## (001)-oriented ScNi3Zn9 surface (C2/m), non-spin-polarized
r²SCAN results
work function: 4.1 eV

## Mo5B3 (I4/mcm), Zn(i) center
r²SCAN results
change of the cell's net moment with one Zn atom added: 0.00 μB

## La6AlSi2 (Immm)
r²SCAN results
bulk modulus: 42 GPa

## Sr2SeS (R-3m)
the study of doping limits (r²SCAN+rVV10, against HSE06's band edges) results
n-type doping limit below the conduction-band bottom: -1.45 eV
p-type doping limit above the valence-band top: -0.46 eV
lower doping limit: -1.45 eV

## Mn(NO3)2 (Pa-3)
r²SCAN results
energy of formation: -0.7 eV per atom
lab value: Mn(NO3)2 (phase not stated): formation enthalpy -576.3 kJ/mol, or -0.6637 eV/atom (298 K)

## ZnIn2SnAs4 (I-42m)
the study of doping limits (r²SCAN, against HSE06's band edges) results
n-type doping limit below the conduction-band bottom: -0.43 eV
p-type doping limit above the valence-band top: 0.06 eV

## MgCdSn2P4 (I-4)
r²SCAN+rVV10 results
share of the equilibrium shape on {001}: 2.7 %

## CdTi4N3 (P63/mmc)
phonons alone in r²SCAN, at 300 K results
mean free path of electrons at 300 K in r2SCAN: 3.6 nm

## chalcopyrite MgSnSb2, non-spin-polarized
r²SCAN+rVV10 results
energy of formation: -0.2 eV per atom

## MgHgSi2P4 (I-4)
r²SCAN+rVV10 results
elongation of the equilibrium shape: 1.01
flatness of the equilibrium shape: 1
share of the equilibrium shape on its main form of face: 46 %
mean surface energy of the equilibrium shape: 0.99 J/m²
formation energy of a 5 nm particle: -0.159 eV per atom
sphericity of the equilibrium shape: 0.95

## Li2ZrWO6 (R3)
HSE results
theoretical band gap: 4.7 eV

## chalcopyrite BeSnP2, Ag substituting for Be
r²SCAN, against HSE06's band edges results
defect's donor level, below the conduction-band bottom: 1.56 eV
defect's acceptor level, above the valence-band top: 0.60 eV
defect's deepest level, from the nearer band edge: 0.60 eV